{"formula": "an isolated pair of neutral He and Hf atoms", "case": "lowest electronic state found, the interaction energy over the bare nuclei's repulsion", "xc": "scalar-relativistic r2SCAN", "remark": "not checked against measurements; lacks spin-orbit coupling, which matters here", "screening function Φ(R = 0.6 Å)": 0.0400, "screening function Φ(R = 0.7 Å)": 0.0279, "screening function Φ(R = 0.8 Å)": 0.0200, "screening function Φ(R = 0.9 Å)": 0.0145, "screening function Φ(R = 1 Å)": 0.0105, "screening function Φ(R = 1.1 Å)": 0.00745}
{"formula": "isolated neutral Cl–Mn atom pair", "case": "lowest-energy state found, ratio of the interatomic potential to the unscreened nuclear repulsion", "xc": "scalar-relativistic r2SCAN", "remark": "not checked against measurements", "screening function Φ(R = 1.8 Å)": -0.000634, "screening function Φ(R = 2 Å)": -0.00122}
{"formula": "isolated neutral Mg–Lu atom pair", "case": "lowest-energy state found, ratio of the interatomic potential to the unscreened nuclear repulsion", "xc": "scalar-relativistic r2SCAN", "remark": "not checked against measurements", "screening function Φ(R = 0.6 Å)": 0.0329, "screening function Φ(R = 0.7 Å)": 0.0222, "screening function Φ(R = 0.8 Å)": 0.0156, "screening function Φ(R = 0.9 Å)": 0.0114, "screening function Φ(R = 1 Å)": 0.00853, "screening function Φ(R = 1.1 Å)": 0.00636}
{"formula": "isolated neutral Cu–Br atom pair", "case": "lowest-energy state found, ratio of the interatomic potential to the unscreened nuclear repulsion", "xc": "scalar-relativistic r2SCAN", "remark": "not checked against measurements", "screening function Φ(R = 0.25 Å)": 0.177, "screening function Φ(R = 0.3 Å)": 0.140, "screening function Φ(R = 0.35 Å)": 0.108, "screening function Φ(R = 0.4 Å)": 0.0846, "screening function Φ(R = 0.45 Å)": 0.0681, "screening function Φ(R = 0.5 Å)": 0.0553}
{"formula": "isolated neutral Zr–Ag atom pair", "case": "lowest-energy state found, ratio of the interatomic potential to the unscreened nuclear repulsion", "xc": "scalar-relativistic r2SCAN", "remark": "not checked against measurements", "screening function Φ(R = 0.7 Å)": 0.0240, "screening function Φ(R = 0.8 Å)": 0.0163, "screening function Φ(R = 0.9 Å)": 0.0109, "screening function Φ(R = 1 Å)": 0.00745}
{"formula": "isolated neutral Hg–Bi atom pair", "case": "lowest-energy state found, ratio of the interatomic potential to the unscreened nuclear repulsion", "xc": "scalar-relativistic r2SCAN", "remark": "not checked against measurements; lacks spin-orbit coupling, which matters here", "screening function Φ(R = 2 Å)": 0.000127, "screening function Φ(R = 2.2 Å)": 5.93e-05, "screening function Φ(R = 2.4 Å)": 2.76e-05, "screening function Φ(R = 2.6 Å)": 8.39e-06, "screening function Φ(R = 2.8 Å)": -4.2e-07, "screening function Φ(R = 3 Å)": -3.93e-06}
{"formula": "an isolated pair of neutral K and Cr atoms", "case": "lowest electronic state found, the interaction energy over the bare nuclei's repulsion", "xc": "scalar-relativistic r2SCAN", "remark": "not checked against measurements", "screening function Φ(R = 0.2 Å)": 0.266, "screening function Φ(R = 0.25 Å)": 0.209, "screening function Φ(R = 0.3 Å)": 0.165, "screening function Φ(R = 0.35 Å)": 0.130, "screening function Φ(R = 0.4 Å)": 0.104, "screening function Φ(R = 0.45 Å)": 0.0838}
{"formula": "isolated neutral Nb–Bi atom pair", "case": "lowest-energy state found, ratio of the interatomic potential to the unscreened nuclear repulsion", "xc": "scalar-relativistic r2SCAN", "remark": "not checked against measurements", "screening function Φ(R = 0.4 Å)": 0.0636, "screening function Φ(R = 0.45 Å)": 0.0501, "screening function Φ(R = 0.5 Å)": 0.0400, "screening function Φ(R = 0.6 Å)": 0.0266, "screening function Φ(R = 0.7 Å)": 0.0182, "screening function Φ(R = 0.8 Å)": 0.0125}